Simulation summary

## AcInLi$_{2}$S$_{4}$ (I-42m)
r2SCAN shifted to the HSE06 gap results
refractive index at 589 nm (E ⊥ c): 2.41
RI at 589 nm (along c): 2.37